corundum-type In2O3 (space group R-3c) | DD-r²SCANH with spin-orbit coupling | theoretical energy gap 3.62 eV [measured: optical gap 3.7 eV (corundum (α))]